We ran PBEsol+SOC on a neutral P vacancy (site 1 of 4) in PbP2O6 (space group P21/c) (72-atom cell) and found that its total spin moment per cell is 1.003 μ_B, its largest local magnetic moment (spin contribution) is 0.429 μ_B and its magnitude of the largest atomic orbital magnetic moment is 0.002 μ_B.

We ran GGA-PBEsol on Mo at the Ga position (site 1 of 2) in beta-gallium(III) selenide (1/12 substitution) and found that its total spin moment per cell is 1 μ_B and its largest local magnetic moment (spin contribution) is 0.578 μ_B.

We ran SCAN+rVV10 on a neutral vacancy on the Zn sublattice (site 2 of 5) in monoclinic MgZn5O6 (space group Pm, no. 6) (supercell size: 24 atoms) and found that its total spin moment per cell is 2 μ_B and its largest local magnetic moment (spin contribution) is 0.393 μ_B.

We ran SCAN+rVV10 on Bi at the Zn position in 2H-zinc sulphide (1/18 substitution) and found that its total spin moment per cell is 1 μ_B and its largest local magnetic moment (spin contribution) is 0.293 μ_B.

When Ir substituting for Ta (3-fold site) in Ba5Ta4O15 (space group P-3m1) (1 in 4) is calculated with MVS, the total spin moment per cell is 2 μ_B and the largest local magnetic moment (spin contribution) is 1.023 μ_B.

We ran r²SCAN on Br at the O position in tetragonal Cs4RuO4 (space group I4/m, no. 87) (1/16 substitution) (remark: not the ground state; doubtful: the moment doesn't fit the electron count, so bands are partly filled on this k-mesh) and found that its total spin moment per cell is 7.789 μ_B and its largest local magnetic moment (spin contribution) is 1.253 μ_B.

We ran GGA-PBEsol on neutral N at an interstitial site in orthorhombic Cr3GaC (space group Cmcm, no. 63) (supercell size: 30 atoms) (remark: doubtful) and found that its total spin moment per cell is 0.034 μ_B and its largest local magnetic moment (spin contribution) is 0.091 μ_B.

When Cr at the Mg position in rocksalt magnesium oxide (1/27 substitution) is calculated with AM05, the total spin moment per cell is 4 μ_B and the largest local magnetic moment (spin contribution) is 3.444 μ_B.

We ran r²SCAN on Li at the Hg position in trigonal Cd5HgS3Se3 (space group P3m1, no. 156) (1/4 substitution) (remark: doubtful: the moment doesn't fit the electron count, so bands are partly filled on this k-mesh) and found that its total spin moment per cell is 0.556 μ_B and its largest local magnetic moment (spin contribution) is 0.104 μ_B.

When a neutral Sr vacancy in BaSrSi (space group F-43m) (24-atom cell) is calculated with HSE, the total spin moment per cell is 2 μ_B and the largest local magnetic moment (spin contribution) is 0.113 μ_B.

When Au at the Zn position (site 3 of 3) in rhombohedral ScZn3InO6 (space group R3m, no. 160) (1/9 substitution) is calculated with r2SCAN+D3(BJ), the total spin moment per cell is 1 μ_B and the largest local magnetic moment (spin contribution) is 0.434 μ_B.

We ran GGA-PBEsol on Cu substituting for Co (next to 5 Co, 1 Ru and 8 Si) in RuCo4Si5 (space group P4/mmm) (1 in 16) (remark: doubtful) and found that its total spin moment per cell is 2.225 μ_B.

We ran optPBE-vdW on Re substituting for Cu in CuSiO3 (space group P21/m) (1 in 6) (remark: not the ground state; doubtful: the moment doesn't fit the electron count, so bands are partly filled on this k-mesh) and found that its total spin moment per cell is 6.763 μ_B and its largest local magnetic moment (spin contribution) is 3.179 μ_B.

We ran r²SCAN on Ge at the Fe position in monoclinic Cs4Fe2O5 (space group C2/c, no. 15) (1/8 substitution) (remark: not the ground state) and found that its total spin moment per cell is 34 μ_B and its largest local magnetic moment (spin contribution) is 3.729 μ_B.

When a neutral Zn vacancy in LiZn2GaO4 (space group I-42m) (32-atom cell) is calculated with r²SCAN, the total spin moment per cell is 2 μ_B and the largest local magnetic moment (spin contribution) is 0.423 μ_B.

We ran GGA-PBEsol on Mn at the Ir position in trigonal Mg6IrBi2 (space group P31m, no. 157) (1/6 substitution) (remark: doubtful) and found that its total spin moment per cell is 2.474 μ_B.